First-principles data

1. a-Al2O3 slab with 7.2 surface OH per nm², MoO2Cl2 adsorbed on a full inhibitor layer of chlorotrimethylsilane (bound by SiMe3Cl + H* → SiC3H9* + HCl; 2.7 per nm²), less one molecule per cell,, 1.11 nm² cell, gas at 10 Pa: transition-state theory on optB88-vdW//r2SCAN+rVV10 (remark: not checked against measurements; one patch of a glass that a learned potential made; the slab has a lower form; with estimated vibrations) log10 of the equilibrium fractional coverage by the intact molecule, ignoring reactions (400 °C) -5.1
2. a-SiO2 slab with 4.1 surface OH per nm², MoO2Cl2 adsorbed on a full inhibitor layer of (dimethylamino)trimethylsilane (bound by SiMe3(NMe2) + H* → SiC3H9* + C2H7N; 2.8 per nm²), 1.45 nm² cell, gas at 10 Pa: transition-state theory on rev-vdW-DF2//r2SCAN+rVV10 (remark: not checked against measurements; one patch of a glass that a learned potential made; the slab has a lower form; with estimated vibrations) log10 of the equilibrium fractional coverage by the intact molecule, ignoring reactions (400 °C) -10.6
3. bare (110) face of tungsten, WCl5 adsorbed on a full inhibitor layer of butanethiol (bound by BuSH → C4H9* + S* + ½ H2; 2.7 per nm²), less one molecule per cell,, 1.48 nm² cell, gas at 10 Pa: transition-state theory on optB88-vdW//r2SCAN+rVV10 (remark: not checked against measurements; with estimated vibrations) log10 of the equilibrium fractional coverage by the intact molecule, ignoring reactions (400 °C) 0.0
4. bare (0001) face of ruthenium, HfCl4 adsorbed on a full inhibitor layer of 2,2,6,6-tetramethyl-3,5-heptanedione (enol) (bound by Hthd → C11H19O2* + ½ H2; 1.9 per nm²), 1.57 nm² cell, gas at 10 Pa: transition-state theory on r2SCAN+rVV10 (remark: not checked against measurements; with estimated vibrations) log10 of the equilibrium fractional coverage by the intact molecule, ignoring reactions (250 °C) -8.5
5. amorphous Si3N4 with surface densities of 4.3 NH2 and 4.3 NH per nm², (cyclopentadienyl)tris(dimethylamido)hafnium adsorbed on a full inhibitor layer of trichloro(propyl)silane (bound by Si(nPr)Cl3 + H* → SiC3H7Cl2* + HCl; 2.6 per nm²), 1.16 nm² cell, gas at 10 Pa: transition-state theory on r2SCAN+rVV10 (remark: not checked against measurements; one patch of a glass that a learned potential made; the slab has a lower form; with estimated vibrations) log10 of the equilibrium fractional coverage by the intact molecule, ignoring reactions (250 °C) -8.5
6. clean TiN(100) surface, (dimethylamino)trimethylsilane adsorbed, 1.16 nm² cell, gas at 10 Pa: transition-state theory on optB88-vdW//r2SCAN+rVV10 (remark: not checked against measurements) log10 of the equilibrium fractional coverage by the intact molecule, ignoring reactions (250 °C) -4.9
7. bare (110) face of molybdenum, H2 adsorbed on a full inhibitor layer of methoxytrimethylsilane (bound by SiMe3(OMe) → SiC4H11O* + ½ H2; 2.6 per nm²), 1.54 nm² cell, gas at 10 Pa: transition-state theory on r2SCAN+rVV10 (remark: this method missed its lab check on layers' densities and losses; the adsorbed molecule has a nearly broken bond) log10 of the equilibrium fractional coverage by the intact molecule, ignoring reactions (250 °C) -5.0
8. amorphous HfO2 with 6.7 OH per nm², HfI4 adsorbed on a full inhibitor layer of butylphosphonic acid (bound by BuPO3H2 + OH* → PC4H10O3* + H2O; 3.3 per nm²), less one molecule per cell,, 1.19 nm² cell, gas at 10 Pa: transition-state theory on ωB97M-V//r2SCAN+rVV10 (remark: not checked against measurements; one patch of a glass that a learned potential made; with estimated vibrations) log10 of the equilibrium fractional coverage by the intact molecule, ignoring reactions (250 °C) 0.0
9. amorphous TiO2 with 4.1 OH per nm², MoO2Br2 adsorbed, 1.46 nm² cell, gas at 10 Pa: transition-state theory on optB88-vdW//r2SCAN+rVV10 (remark: not checked against measurements; one patch of a glass that a learned potential made) log10 of the equilibrium fractional coverage by the intact molecule, ignoring reactions (250 °C) -3.9
10. bare (111) face of copper, TaCl5 adsorbed on a full inhibitor layer of butanethiol (bound by BuSH → C4H9S* + ½ H2; 6.1 per nm²), less one molecule per cell,, 1.48 nm² cell, gas at 10 Pa: transition-state theory on optB88-vdW//r2SCAN+rVV10 (remark: not checked against measurements; with estimated vibrations) log10 of the equilibrium fractional coverage by the intact molecule, ignoring reactions (400 °C) -6.9